{"compound": "Rb2MoOBr5", "space_group": "#107", "method": "LDA", "remark": "doubtful: the gap is so narrow that the bands may be inverted", "average electron effective mass [m0]": 1.34}
{"compound": "ordered BaMg2PSb0.5As0.5", "space_group": "#107", "method": "r²SCAN", "average electron effective mass [m0]": 0.34}
{"compound": "strontium magnesium oxide (Sr2Mg3O5)", "space_group": "#71", "method": "r²SCAN", "average electron effective mass [m0]": 0.46}
{"compound": "KBaHgBi intermetallic", "space_group": "#216", "method": "r²SCAN", "average electron effective mass [m0]": 0.20}
{"compound": "BaHfSb2O8", "space_group": "#164", "method": "WC", "average electron effective mass [m0]": 0.51}
{"compound": "calcium bismuth oxide (CaBi2O6)", "space_group": "#162", "method": "mTASK", "average electron effective mass [m0]": 0.53}
{"compound": "BaBiPO6", "space_group": "P312", "method": "r2SCAN+D3(BJ)-ATM", "average electron effective mass [m0]": 0.51}
{"compound": "CsKRbBiF6", "space_group": "#146", "method": "rMS-RPBEl", "average electron effective mass [m0]": 1.66}
{"compound": "yttrium scandium nitride (YScN2)", "space_group": "#65", "method": "r²SCAN", "average electron effective mass [m0]": 0.22}
{"compound": "ordered In0.5Ga0.5S0.75Se0.25", "space_group": "#156", "method": "PBEsol+D3(BJ)", "average electron effective mass [m0]": 0.14}
{"compound": "W2MoS5Te", "space_group": "#156", "method": "HSE06+D3(BJ)", "average electron effective mass [m0]": 0.39}
{"compound": "ordered Ba0.5Ca0.5SeO3", "space_group": "#148", "method": "r²SCAN", "average electron effective mass [m0]": 1.91}